## AB-type thermal ALD of CoSi (A = Co(acac)3, B = Si2H6) on the Co,Si-terminated CoSi(100) surface, doses: 10 Pa for 2 s then 100 Pa for 10 s, with 5 s purges, acac: acetylacetonate
a mean-field microkinetic model on optB88-vdW//rev-vdW-DF2 (worse than guessing on published processes) results
remark: this model missed its lab check; the model has no sink for the precursor's carbon, so any that stays limits growth; no growth of CoSi, with solid SiO2 favoured; that may be false, as this functional puts deposition too far uphill; not yet steady
net GPC (Co, 100 °C): 0.00 atoms/nm²
net GPC (Si, 100 °C): 0.00 atoms/nm²

## thermal ALD of CoSi2 on Si-terminated CoSi2(111) from CoCl2, then SiH4, doses: 10 Pa for 2 s then 100 Pa for 10 s, with 5 s purges
a mean-field microkinetic model on optB88-vdW//rev-vdW-DF2 (worse than guessing on published processes) results
remark: this model missed its lab check; growth from the precursor alone may be false; some by-products' volatility is assumed; saturation is unsure, as dense layers rebuild the surface; self-limited growth, off the film's composition
net GPC (Co, 100 °C): 1.4 atoms/nm²
net GPC (Si, 100 °C): 1.4 atoms/nm²